Calculated properties

Within AM05, the Si_Nb^0 defect in tetragonal WNbGeSi3 (P4mm, No. 99) (24 atoms per supercell, pure elements as reference) (remark: doubtful: it includes the strain energy of another functional's geometry) is found to have a formation enthalpy of 4.23 eV.
Within LAK, orthorhombic PbLi2S2Se (Cmc21, No. 36) is found to have an E_form of -0.87 eV per atom.
tetragonal Sn2Nb(100) surface (I4/mmm, No. 139) (9.1 Å thick film) was studied in HSEsol, where its WF equals 4.47 eV.
Within SevenNet-0 (machine-learned potential), the V_Sn^0 defect (next to 4 Si) in triclinic Sn2GeSi9 (P1, No. 1) (24 atoms per supercell, pure elements as reference) is found to have a formation enthalpy of 2.13 eV.
The F_i^0 defect in zincblende ZnPo (supercell of 32 atoms, under zinc-rich conditions) was studied in HSE06 hybrid DFT (remark: doubtful: it includes the strain energy of another functional's geometry), where its formation enthalpy equals -1.57 eV.
Within DFT-LDA, cubic AlNiPtMg (F-43m, No. 216) is found to have an electronic DOS in a window of about ±0.4 eV centered on the Fermi energy of 0.472 states/eV per atom.
Within r2SCAN+D3(BJ), a sheet of BiAs3S6 (P21/m) (1 layer) is found to have a computed band-gap energy of 0.99 eV.
In experiments on TiBaO3 (P4mm), a = 3.992, c = 4.036 Å (tetragonal perovskite, 298 K). Within r2SCAN meta-GGA, tetragonal TiBaO3 is found to have a length of lattice vector a of 3.981 angstrom and a c-axis length of 4.086 angstrom.
Within HISS, tetragonal In6Y (P4/nbm, No. 125) is found to have a computed band-gap energy of 0.00 eV.
Within DFT-LDA, the V_Pt^0 defect (4-fold site) in tetragonal PdPt3Ba2Ge4 (P-4m2, No. 115) (30 atoms per supercell) is found to have an electronic DOS in a window of about ±0.4 eV centered on the Fermi energy of 0.549 states/eV per atom.
Within DFT-LDA, rhombohedral Fe2LaSi (R3m, No. 160) is found to have an electronic DOS in a window of about ±0.2 eV centered on the Fermi energy of 0.959 states/eV per atom, a mean Fermi speed of 2.324 10⁵ m/s, a spin polarization near EF of 13.27 % and a largest atomic spin magnetic moment of 1.271 μB.
Within TM, monoclinic Sn2NbS4Se2 (C2/m, No. 12) is found to have an electronic DOS in a window of about ±0.2 eV centered on the Fermi energy of 0.251 states/eV per atom.
Within r2SCAN meta-GGA, Ti2Ni2Zn3 (R-3m) is found to have an electronic DOS in a window of about ±0.2 eV centered on the Fermi energy of 0.401 states/eV per atom.
Within DFT-LDA, monoclinic ordered Hf1.75Ti1.25N4 (Pm, No. 6) (remark: doubtful: it includes the strain energy of another functional's geometry) is found to have an E_form of -1.88 eV per atom.
orthorhombic PdRhHf4 (Cmmm, No. 65) was studied in PET-OMat-S (machine-learned potential), where its GH equals 51.49 GPa, its Hill-averaged Young's modulus equals 137.8 GPa, its νH equals 0.338, its aggregate compressional wave velocity VP equals 3.974 km/s, its vt (polycrystal) equals 1.964 km/s and its elastic Debye temperature θD equals 245.4 K.
A neutral Ga vacancy (site 2 of 2) in Sc9Ga3O2 (P-3m1) (28-atom cell, from the pure elements) was studied in r2SCAN meta-GGA (remark: doubtful: the cell, or its vacuum, may be too small for this result), where its formation enthalpy equals 3.20 eV.